Computed values

With r2SCAN meta-GGA, we obtain for Hf2Ta2Cu3 (space group P6/mmm) an energy of formation of -0.06 eV per atom.